an O vacancy holding one H in amorphous In-Zn oxide (In:Zn = 1:5), mean over 5 sites with 1 In + 3 Zn around the site
functional: HSE06
remark: a learned potential made the glass; not checked against measurements; the RPA puts such levels lower in energy; leaves out sites that trap nothing; some of its traps are shallow in r2SCAN, and may ionise in a larger cell
transition level below conduction band (+1/-1): -0.60 eV
transition level below conduction band (+1/-1, after any downhill hop at each charge): -0.66 eV

HfO2:Ca (Pca2₁, 3.12% cation-site substitution, 1.56% of O sites vacant for charge balance), epitaxially strained to the (001) plane of the polar phase at +2% biaxial strain, in its own lowest-energy orientation, single Hf31CaO63 SQS
functional: r²SCAN
remark: not checked against measurements
energy relative to the polar Pca21 film: -15.9 meV per formula unit

HCl adsorption on Ge(100)-2×1 with a single H on each atom of every dimer, 0.78 intact molecules per nm²
functional: r²SCAN+rVV10
deformation energy of the surface: 0.01 eV
deformation energy of the adsorbate: 0.00 eV
interaction energy of the deformed adsorbate and surface: -0.21 eV
nonlocal dispersion term of the adsorption energy: -0.12 eV
zero-point energy change on adsorption: 0.03 eV
highest harmonic wavenumber of the adsorbate: 2755 cm-1

AlMe2Cl adsorbed on Si(100)-(2×1), with one NH2 and one H on each dimer, and every NH2 on the same side of the row, coverage 0.85 per nm², intact
functional: ωB97M-V//r²SCAN+rVV10
remark: not checked against measurements; counts from the monomer, though the vapour can be largely dimers
adsorption energy (negative if bound): -1.66 eV

gaseous NbEtF4, name: ethyltetrafluoroniobium
functional: ωB97X-D3(BJ)
zero-point energy: 2.026 eV

vitreous SiO2, one HCl molecule, at one cell's limiting aperture, a ring window of 7 Si and 7 O atoms, centered 2.1 Å from the closest atom of the undeformed glass, nearest contact H–O 2.06 Å
functional: rev-vdW-DF2 on r²SCAN+rVV10 geometries
remark: not checked against measurements; a learned potential made the glass
barrier to permeation (highest point of the easiest path through the glass, relative to the free gas): 1.08 eV
barrier to diffusion (highest point of the easiest path through the glass, relative to the lowest site): 1.42 eV

SiH2I2 adsorbed on Si-terminated Mo3Si(110)
functional: detailed balance with unit sticking on r²SCAN+rVV10//rev-vdW-DF2
remark: the same calculation in rev-vdW-DF2 missed its lab check on binding energies; some starts fell apart, so it may be short-lived
log10 of the desorption rate constant in s⁻¹ (200 °C): -3.1
log10 of the desorption rate constant in s⁻¹ (300 °C): 0.4
log10 of the desorption rate constant in s⁻¹ (400 °C): 2.9

H2 adsorbed on the Ru(0001) surface precovered with 7.9 × 10^14 H atoms/cm², A = 1.02 nm²
functional: optB88-vdW//rev-vdW-DF2
remark: the same calculation in rev-vdW-DF2 missed its lab check on clean surfaces
adsorption energy (negative if bound): -0.45 eV

Ge-O bond breaking by HF2⁻(aq) in GeO2 modeled as a GeCl(OH)2-OGeH3 cluster, with 3 extra explicit water molecules and 1 M etchant, via an associative route
functional: ωB97M-V/C-PCM//B3LYP-D4
remark: this method missed its lab check; the change with temperature is unreliable
log10 of the Eyring rate per bond in s⁻¹ (80 °C, 1 mol/L of etchant): 6.6

polar orthorhombic (Pca2_1) HfO2, Y on 12.5% of cation sites, Ge on 6.25% of cation sites, compensating O vacancies on 3.12% of O sites, cell and ions relaxed to zero stress, single Hf26Y4Ge2O62 SQS cell
functional: PBEsol
remark: not checked against measurements
lattice constant a: 5.226 Å
lattice constant b: 5.063 Å
lattice constant c: 5.091 Å

amorphous indium-zinc oxide (1:1 In:Zn), In atom (bonded to 5 O and 1 H; to 6 O without the defect; 2.03 Å from the defect) at an O vacancy holding one H (charge -1; as H on metal; the missing O was bonded to 2 In and 1 Zn; nearest metals In at 1.9 Å, Zn at 2.1 Å, In at 2.2 Å, In at 3.2 Å and Zn at 3.6 Å)
functional: r²SCAN
remark: such values missed their lab check, which had only other elements; a learned potential made the glass; the structure isn't a minimum in HSE06; it may ionize in a larger cell; metals trap two of the electrons, and in HSE06 such forms are almost never as stable as charge +1
quadrupole coupling C_Q of ¹¹⁵In: 153 MHz
field-gradient asymmetry η: 0.14

adsorbed CHNH on the silicon-terminated (210) surface of HfSi (indexed with b < c < a)
functional: rev-vdW-DF2
shortest bond from adsorbate C to surface Si: 1.85 Å
shortest bond from adsorbate C to surface Hf: 2.35 Å
shortest bond from adsorbate N to surface Hf: 2.19 Å
C-H bond length within the adsorbate: 1.10 Å
C-N bond length within the adsorbate: 1.39 Å
N-H bond length within the adsorbate: 1.03 Å

pseudomorphic Si0.5Ge0.5(001)-2×1 on the Si lattice (−2.0% strain), with co-adsorbed H on sites surrounding the reaction site, reaction Si2H6(g) → SiH3* + SiH3* (dissociative adsorption; SiH3 goes to the Si atom and SiH3 to the Ge atom) at the two atoms of one dimer (bare Si and bare Ge), surface supercell of 2.36 nm²
functional: transition-state theory on rev-vdW-DF2//r²SCAN+rVV10
remark: r2SCAN+rVV10 missed its lab check on barriers; one random arrangement of the alloy
log10 of the rate constant of crossing the barrier in s⁻¹ (from the adsorbed state, 800 °C): 8.9
log10 of the rate constant of crossing the barrier in s⁻¹ (from the adsorbed state, 1000 °C): 9.4

underdense amorphous InGaZnO4 of density 5.24 g/cm³, O atom (bonded to 1 In, 1 Ga and 1 Zn; 2.83 Å from the defect) at interstitial H (charge -1; as a hydroxyl; nearest metals Zn at 2.6 Å, In at 2.7 Å, In at 2.7 Å, Ga at 3.0 Å and Ga at 3.3 Å)
functional: r²SCAN
remark: such values missed their lab check; a learned potential made the glass; metals trap two of the electrons, and in HSE06 such forms are almost never as stable as charge +1; includes a lasting rearrangement of the glass
quadrupole coupling C_Q of ¹⁷O: 5.74 MHz
field-gradient asymmetry η: 0.10

HCl(ads) + O(ads) → OH(ads) + Cl(ads) on Si-terminated CoSi2(111)
functional: rev-vdW-DF2
remark: this method missed its lab check
activation barrier from the separately adsorbed reactants: 0.05 eV

C (carbon) (Fd-3m, cubic), under uniaxial compression along [111], all other stress components relaxed
functional: r²SCAN
strain energy (at 29% compressive strain): 2999.8 meV/atom
strain energy (at 30% compressive strain): 3207.9 meV/atom